formula & space group & system & theory & remark & ⁶⁹Ga quadrupole coupling constant [MHz] & Voronoi atomic spin population ρ [electrons] \\
\hline
wurtzite GaN & P6$_3$mc & cadmium–iron defect pair (Cd$_{Ga}$–Fe$_{Ga}$), charge 0, spin 2, about C1 symmetry, nucleus: Ga with 4 N at 1.93 to 1.98 Å, 3.18 Å from the atom with the most spin & r2SCAN on HSE06 geometries & - & 12.8 & 0.012 \\
beta-Ga$_2$O$_3$ & - & carbon–sulfur defect pair (C$_{O}$–S$_{O}$), charge +1, spin 1/2, on the O site with 3 Ga at a mean 1.91 Å and the O site with 3 Ga at a mean 1.91 Å, about C1 symmetry, nucleus: Ga with 3 O at 1.80 to 1.82 Å and 1 S at 2.23 Å, 3.14 Å from the atom with the most spin & PBEsol on HSE06 geometries & this charge is never the stable one & 27.8 & 0.009 \\